Calculated properties

formula	space group	method	result
CLaN2O2Y	P3m1	r2SCAN	bulk modulus B_0 115 GPa
strontium tin selenide (SrSnSe2)	Pmc2_1	r2SCAN+rVV10	electron effective mass 0.22 m0
O6TeW	Fm-3m	r2SCAN	d_NN(Te–O) 1.89 Å; d_NN(W–O) 1.89 Å
Rh-Al compound RhAl8	I4/mmm	r2SCAN	density of electronic states at ε_F 0.50 per eV per atom